DFT results

Within r2SCAN+rVV10 with HSE06 band edges, a Mg atom occupying a Ga lattice site (Mg_Ga) in CaGa2Se4 (space group I422) (remark: further charges may be stable) is found to have a full width at half maximum of the emission band at 300 K for electron capture at charge 0 of 0.39 eV.

The Be–S complex (Be_Al–S_N) in wurtzite AlN was studied in r2SCAN (remark: at or just beyond a band edge in HSE06), where its (0/1-) defect level above the top of the valence band equals 5.13 eV.

Within r2SCAN, a (1 1 0) slab of Zr2Co2In (space group P4/mbm) (outermost layer a half-occupied layer of In, subsurface Zr) is found to have a direction-averaged surface stress (tensile positive) of 1.4 N/m.

Sn on Mo's site in 2H-MoS2 (space group P63/mmc) was studied in r2SCAN+rVV10 with HSE06 band edges, where its (0/1-) defect level above the top of the valence band equals 0.40 eV, its (0/1-) defect level below the bottom of the conduction band equals 1.07 eV, its (1-/2-) defect level above the top of the valence band equals 0.94 eV and its (1-/2-) defect level below the bottom of the conduction band equals 0.53 eV.

Within r2SCAN, a (1 1 -1) slab of ZnSe2O5 (space group C2/c) (outermost layer O, subsurface Se) is found to have a direction-averaged surface stress (tensile positive) of 0.4 N/m.

Within HSE06, the (11-2) surface of AsTeSe (space group C2/m) (ending in AsTeSe over AsTeSe, from the bulk band edges) is found to have a conduction band minimum below the vacuum level of 4.34 eV.

A neutral As vacancy in CaAs (space group P-62m) (site 2e at 0 0 0.29, As-rich) was studied in r2SCAN+rVV10, where its ΔEf without atomic relaxation equals 2.29 eV.

Within r2SCAN with HSE06 band edges, Li on Ca's site in SrCa4O5 (space group C2/m) (site 4i at 0.4 0 0.6) is found to have a ZPL (e⁻ capture at q = 0) of 4.28 eV, a dFC (electron capture, initial charge state 0) of 1.02 eV, a ⟨ħω⟩ (e⁻ capture, initial q = 0) of 47 meV, a S (Huang–Rhys, lower bound) for e⁻ capture at q = 0 of 21.5, a classical barrier for nonradiative electron capture in the 0 charge state of 2.59 eV and an emission peak energy for radiative electron capture in charge state 0 of 3.26 eV.

Within r2SCAN+rVV10 with HSE06 band edges, a Ce atom occupying an In lattice site (Ce_In) in In7AlAs8 (space group F-43m) (position 4a, x/a = 0, y/b = 0, z/c = 0) is found to have a full width at half maximum of the emission band at 300 K for electron capture at charge +1 of 0.24 eV.

A (1 1 0) slab of AgMg2AlSe4 (space group I-42m) (outermost layer Se, subsurface 2 Mg, from the bulk band edges) was studied in HSE06, where its conduction band minimum below the vacuum level equals 3.65 eV.

A (0001) slab of K2IrF6 (space group P-3m1) (outermost layer K, subsurface 3 F) was studied in r2SCAN, where its change in distance of the outermost K atoms from the slab midplane on relaxation equals -0.18 Å.

A (1 0 0) slab of Cd3SiO5 (space group P4/nmm) (outermost layer a half-occupied layer of Cd, subsurface O) was studied in r2SCAN, where its direction-averaged surface stress (tensile positive) equals -0.1 N/m.

A (1 0 1) slab of MgZrN2 (space group I41/amd) (outermost layer MgN, subsurface ZrN, from the bulk band edges) was studied in r2SCAN, where its E_vac − E_VBM equals 4.24 eV.

A random alloy of Zn0.625Cd0.375Te (space group P63mc) was studied in r2SCAN+rVV10, where its V/N equals 30.4 Å^3/atom.

Within DD-RSH-CAM, a Mg monovacancy (V_Mg) in Mg2Si2As3P (space group C2) (remark: further charges may be stable) is found to have a (1-/2-) defect level above the top of the valence band of 0.93 eV and a (1-/2-) defect level below the bottom of the conduction band of 1.03 eV.

The Ti–Y complex (Ti_Hf–Y_Zr) in HfZrO4 (space group Pc) (ordered mixed crystal) was studied in r2SCAN (remark: the host may rearrange around Ti_Hf–Y_Zr(+1)), where its (1+/0) defect level above the top of the valence band equals -0.06 eV.

A (1 3 0) slab of long-period superstructure ε-Cu3Sn (outermost layer Cu (out of Cu2Sn2), subsurface CuSn (out of Cu3Sn), a half-occupied layer of Cu, a half-occupied layer of Cu2Sn2, Cu2Sn (out of Cu3Sn) and 4 Cu and, on the other side, outermost layer Cu (out of Cu3Sn), subsurface a half-occupied layer of Cu2Sn2, a half-occupied layer of Cu, 2 Cu (out of Cu3Sn), CuSn2 (out of Cu2Sn2) and Cu3Sn) was studied in r2SCAN, where its average surface energy of the two slab faces equals 1.05 J m-2 and its average tensile surface stress (τ11 + τ22)/2 equals 1.5 N/m.

A (0001) slab of beta-InSe (outermost layer Se, subsurface In) was studied in r2SCAN+rVV10, where its E_surf equals 0.13 J m-2.

S on P's site in skutterudite IrP3 (space group Im-3) was studied in r2SCAN with HSE06 band edges, where its ZPL (e⁻ capture at q = 0) equals 0.52 eV, its dFC (electron capture, initial charge state 0) equals 0.31 eV, its ⟨ħω⟩ (e⁻ capture, initial q = 0) equals 29 meV, its S (Huang–Rhys, lower bound) for e⁻ capture at q = 0 equals 10.5 and its classical barrier for nonradiative electron capture in the 0 charge state equals 0.04 eV.

Within PBE0, the Al–F complex (Al_Sn–F_O) in rutile SnO2 is found to have a (1+/0) defect level above the top of the valence band of 0.76 eV.

A (1 1 0) slab of magnesiochromite (MgCr2O4) (outermost layer a half-occupied layer of O, subsurface a half-occupied layer of Cr, a half-occupied layer of O and MgCrO2, from the bulk band edges) was studied in HSE06, where its conduction band minimum below the vacuum level equals 2.00 eV.

Within r2SCAN, the (001) surface of La4Mg7Ge6 (space group C2/m) (ending in LaMg over Ge) is found to have an E_vac − EF of 2.55 eV.

Within r2SCAN, a (-1 1 2) slab of SrRh2(P2O7)2 (space group P-1) (outermost layer O, subsurface a half-occupied layer of O and O) is found to have a change in distance of the outermost O atoms from the slab midplane on relaxation of -0.43 Å.

The (102) surface of BaMnPF (space group P4/nmm) (ending in MnF over Ba) was studied in r2SCAN, where its computed E_gap at the surface equals 1.23 eV.